Simulation summary

Task: estimate the a mean-field microkinetic model on RPBE//rev-vdW-DF2 (worse than guessing on published processes) result for the Rh(C2H4)2(acac)/Al(CH3)3 thermal ALD process for Rh on Rh(111) (doses: 10 Pa for 2 s then 100 Pa for 10 s, with 5 s purges, acac: acetylacetonate) (remark: this model missed its lab check; the model has no sink for the precursor's carbon, so any that stays limits growth; saturation is unsure, as dense layers rebuild the surface; no growth of Rh, with solid C favoured; that may be false, as this functional puts deposition too far uphill).
Answer: net Rh loading per cycle at T = 100 °C 0.00 atoms/nm² and net Rh loading per cycle at T = 200 °C 0.00 atoms/nm²